Computed values

[HLE16] Zn₄InGaO₇ (space group P6₃/mmc), -2.4% biaxial strain in the (11-20) plane: computed Eg (direct) = 3.012 eV
[HSE06] Zn₆S₅Te (space group Cm): computed Eg (direct) = 1.808 eV